With RPBE, we obtain for W diffusion along the Σ3 (111)[1-10] symmetric tilt grain boundary in bcc Mo (remark: the same calculation in r2SCAN missed its lab check) an energy of substitutional W above the most favourable W configuration there of 0.00 eV, an energy of the W_Mo–V_Mo pair relative to the most stable W state there of 1.04 eV and an energy of the W interstitial/interstitialcy relative to the lowest-energy W configuration there of 1.10 eV.